Calculated properties

gas-phase dissociative ionization e⁻ + CuCl(py) → Cu(py) + Cl⁺ + 2 e⁻, py: pyridine; r2SCAN-D4//ωB97X-D3(BJ) (remark: not checked against measurements); thermodynamic energy threshold E<sub>thr</sub> at 0 K: 18.12 eV
pristine surface of amorphous InGaZnO<sub>4</sub>, C atom (bonded to 3 H and Zn, and to Zn of the surface) of intact adsorbed ZnMe2, coverage = 0.86/nm2; PBEsol ΔSCF on r2SCAN+rVV10 geometries (remark: its lab check passed, but had no case like this; one small patch, and a learned potential made the glass; at best metastable, as a reacted form is lower); binding energy E<sub>b</sub> of the carbon 1s level with respect to the vacuum level of the surface without adsorbates (calibrated to one measured line): 290.25 eV
hydroxylated α-cristobalite SiO<sub>2</sub>(101) with 4.9 single silanols per nm², etch step (*NH)(*O)2SiF + HF(g) + HF(g) → (*O)2SiF2···*NH2 + HF(g) (HF adding across the Si-N back bond, with a second HF as the proton's relay; NH in place of one of the site's O neighbours), 1.63 nm² surface cell; rev-vdW-DF2//r2SCAN+rVV10 (remark: not checked against measurements; a better way to the gas may need less); product desorption energy: 0.57 eV
gas-phase dissociative ionization e⁻ + Ir(cod) → Ir + cod⁺ + 2 e⁻, cod: 1,5-cyclooctadiene; ωB97M-V//ωB97X-D3(BJ) (remark: not checked against measurements; includes a large, rough spin-orbit shift); thermodynamic energy threshold E<sub>thr</sub> at 0 K: 11.52 eV